When TiNb3Co4 (P4/mmm, #123) ((001)-plane biaxial strain: -2%) is calculated with PW91, the calculated band-gap energy is 0.00 eV.